First-principles data

With r2SCAN, we obtain for a (122) slab of InMnPdRh in P2_1/m, #11 a vacuum work function of 4.36 eV. With r2SCAN, we obtain for CaPd3 in Pm-3m, #221 a ΔE_f of -0.52 eV per atom.